First-principles data

monoclinic AlNbO4 (C2/m), element: H
functional: HSE06
mean binding energy of H in the voids: -0.21 eV
swelling on filling with H: 0.8 %
theoretical band gap once filled with H: 5.13 eV

ZrTiO4 (P2/c), element: H
functional: HSE06
mean binding energy of H in the voids: -0.30 eV
swelling on filling with H: 73.2 %
theoretical band gap once filled with H: 5.42 eV

Hf4ZrN4 (I4/m, No. 87), element: H
functional: r2SCAN
mean binding energy of H in the voids: 0.43 eV
swelling on filling with H: -0.3 %
H atoms taken up per formula unit: 1

Sc4GeS2 (Cmcm), element: H
functional: r2SCAN
mean binding energy of H in the voids: 1.12 eV
swelling on filling with H: 0.4 %
H atoms taken up per formula unit: 1
energy above rivals once filled with H: 13 meV per atom